Calculated properties

With r²SCAN, we obtain for BaMg2Cu (Cmcm, no. 63) an electrons per atom (filled shells, Ba 5p) of 6.0, a band centre from the Fermi level (filled shells, Ba 5p) of -14.03 eV, an electrons per atom (filled shells, Cu 3d) of 9.9 and a band centre from the Fermi level (filled shells, Cu 3d) of -2.96 eV.
Calculations on CuMgScSe3 (Cmcm, no. 63) with r²SCAN yield a bulk over shear modulus of 3.08, a longitudinal sound speed of 4.15 km/s, a transverse sound speed of 1.97 km/s, a mean sound speed of 2.22 km/s, a Debye temperature of 243 K and a minimum lattice thermal conductivity of 0.61 W/(m K).
Calculations on MnCrGeF6 (Cc) with r2SCAN+U yield a mean Bader basin volume (Mn) of 12.0 Å³, a mean Bader basin volume (Cr) of 13.6 Å³, a mean Bader basin volume (Ge) of 18.3 Å³ and a mean Bader basin volume (F) of 15.8 Å³.
With r2SCAN+rVV10, we obtain for K2GaAs2 (P21/c, no. 14) a mean electron mass of 1.00 m_e.
Calculations on HfZr2Rh5 (Pbam, no. 55) with r²SCAN yield an energy of formation of -0.9 eV/atom.
Calculations on K3Ce3PaSe8 (R-3m, no. 166) with r2SCAN+rVV10 yield an energy above hull of 23 meV/atom, a cohesive energy of 4.89 eV/atom, a density of 4.71 g/cm³ and a formation energy with spin-orbit coupling of -1.932 eV/atom.
With r2SCAN+rVV10, we obtain for Rb2InHCl6 (Cm, no. 8) a mean electron mass of 0.63 m_e.
Calculations on TaVGeC (P-6m2) with r²SCAN yield an absorption of a small sphere in water (400 to 700 nm) of 14 μm²/μm³ and an absorption of a small sphere in water (700 to 1350 nm) of 4.9 μm²/μm³.
Calculations on Hf2Fe3Ge (P63/mmc) with r²SCAN yield a states at the Fermi level per eV per atom of its element (Hf 5d) of 0.37, a states at the Fermi level per eV per atom of its element (Fe 3d) of 0.34, a states at the Fermi level per eV per atom of its element (Ge 4s) of 0.012 and a states at the Fermi level per eV per atom of its element (Ge 4p) of 0.17.
With r2SCAN+rVV10, we obtain for Cs3Y3PuSe8 (R-3m, no. 166) a largest spin moment within a sphere of 4.19 μB.
With r²SCAN, we obtain for Cs2KGaF6 (Fm-3m) a mean Bader basin volume (Cs) of 33.2 Å³, a mean Bader basin volume (K) of 18.0 Å³, a mean Bader basin volume (Ga) of 6.5 Å³ and a mean Bader basin volume (F) of 15.0 Å³.
Calculations on YAg8 (I4/mmm) with r²SCAN yield a unscreened plasma energy of free electrons of 5.13 eV, a least unscreened plasma energy over polarisations of 4.82 eV, a lowest plasmon of 8.81 eV, a plasmonic quality −ε1/ε2 at 633 nm of 1.8, a sunlight absorbed by an opaque piece of 24 % and a daylight through a 10 nm film of 45 %.
Calculations on Mg5Pd4Sn (P4/mmm, no. 123) with r²SCAN yield an absorption of a small sphere in water (400 to 700 nm) of 23 μm²/μm³ and an absorption of a small sphere in water (700 to 1350 nm) of 2.4 μm²/μm³.
With r²SCAN, we obtain for Hf3Zr3AuSb2 (P-62m, no. 189) an electrons per atom (filled shells, Sb 5s) of 1.4, a band centre from the Fermi level (filled shells, Sb 5s) of -10.37 eV, an electrons per atom (filled shells, Sb 5p) of 3.6 and a band centre from the Fermi level (filled shells, Sb 5p) of -3.75 eV.
With r2SCAN+rVV10, we obtain for Tl2BiScTe4 (P2/m, no. 10) an electron mass (at 7° from [101]) of 0.18 m_e, an electron mass (along b) of 0.28 m_e and an electron mass (at 12° from [10−1]) of 0.98 m_e.
With r2SCAN+SOC, we obtain for Y4Si3S12 (R3c, no. 161) a r2SCAN gap with the coupling of 2.47 eV. As measured, it has a band gap of 2.5 eV (trigonal).